Task: estimate the transition-state theory on optB88-vdW//r²SCAN+rVV10 result for the reaction [C4H7O2]* + Hf(NMe2)4 → NMe2* + [C4H7O2]Hf(NMe2)3 (Hf(NMe2)4 = tetrakis(dimethylamido)hafnium) at a full inhibitor layer of butanoic acid (bound by nPrCOOH + OH* → C4H7O2* + H2O; 3.4 per nm²) on amorphous SiO2 with 4.1 OH per nm² (1.45 nm² cell, gas at 10 Pa) (remark: not checked against measurements; an unconfirmed saddle; one patch of a glass that a learned potential made; the separated products may be too high; the slab has a lower form; with estimated vibrations).
Answer: log10 of the net rate per site in s⁻¹ at 150 °C, for this reaction in the absence of competing ones -10.0, log10 of the net rate per site in s⁻¹ at 250 °C, for this reaction in the absence of competing ones -9.1 and log10 of the net rate per site in s⁻¹ at 350 °C, for this reaction in the absence of competing ones -8.4